At the scalar-relativistic r²SCAN level, an isolated neutral F–Ba atom pair (lowest electronic state found, spin-unrestricted) shows a number of excess majority-spin electrons at a distance of 1.8 Å of 1.
According to scalar-relativistic PBE0, an isolated pair of neutral Zn and Nb atoms (lowest electronic state found, spin-unrestricted) (remark: unlike r2SCAN's) has a number of excess majority-spin electrons at a distance of 1.4 Å of 3.
At the scalar-relativistic r²SCAN level, an isolated neutral Xe–Hg atom pair (lowest electronic state found, spin-unrestricted) shows a number of excess majority-spin electrons at a distance of 0.9 Å of 0.00, a number of excess majority-spin electrons at a distance of 1 Å of 0.00, a number of excess majority-spin electrons at a distance of 1.1 Å of 0.00, a number of excess majority-spin electrons at a distance of 1.2 Å of 0.00, a number of excess majority-spin electrons at a distance of 1.3 Å of 0.00 and a number of excess majority-spin electrons at a distance of 1.4 Å of 0.00.
According to scalar-relativistic r²SCAN, an isolated pair of neutral Nb and Ir atoms (lowest electronic state found, spin-unrestricted) has a number of excess majority-spin electrons at a distance of 1 Å of 2, a number of excess majority-spin electrons at a distance of 1.1 Å of 2, a number of excess majority-spin electrons at a distance of 1.3 Å of 2, a number of excess majority-spin electrons at a distance of 1.4 Å of 2, a number of excess majority-spin electrons at a distance of 1.5 Å of 2 and a number of excess majority-spin electrons at a distance of 1.6 Å of 2.
At the scalar-relativistic r²SCAN level, an isolated neutral P–Sb atom pair (lowest electronic state found, spin-unrestricted) shows a number of excess majority-spin electrons at a distance of 1.3 Å of 0.00, a number of excess majority-spin electrons at a distance of 1.4 Å of 0.00, a number of excess majority-spin electrons at a distance of 1.5 Å of 0.00, a number of excess majority-spin electrons at a distance of 1.6 Å of 0.00, a number of excess majority-spin electrons at a distance of 1.8 Å of 0.00 and a number of excess majority-spin electrons at a distance of 2 Å of 0.00.
According to scalar-relativistic ωB97M-V, an isolated pair of neutral Zr and In atoms (lowest electronic state found, spin-unrestricted) (remark: unlike r2SCAN's) has a number of excess majority-spin electrons at a distance of 1.2 Å of 3, a number of excess majority-spin electrons at a distance of 1.3 Å of 3, a number of excess majority-spin electrons at a distance of 1.4 Å of 3, a number of excess majority-spin electrons at a distance of 1.5 Å of 1, a number of excess majority-spin electrons at a distance of 1.6 Å of 1 and a number of excess majority-spin electrons at a distance of 2 Å of 1.
According to scalar-relativistic MP2, an isolated pair of neutral Zr and Pb atoms (lowest electronic state found, spin-unrestricted) (remark: less sure, as one determinant describes the pair poorly; unlike r2SCAN's) has a number of excess majority-spin electrons at a distance of 1.8 Å of 0.00.
At the scalar-relativistic r²SCAN level, an isolated neutral N–O atom pair (lowest electronic state found, spin-unrestricted) shows a number of excess majority-spin electrons at a distance of 0.6 Å of 1, a number of excess majority-spin electrons at a distance of 0.7 Å of 1, a number of excess majority-spin electrons at a distance of 0.8 Å of 1, a number of excess majority-spin electrons at a distance of 0.9 Å of 1 and a number of excess majority-spin electrons at a distance of 1 Å of 1.